Computed values

Compound	Space group	Method	Volume per atom [Å^3/atom]
MgZr3O	Cmcm, No. 63	r2SCAN+rVV10	18.4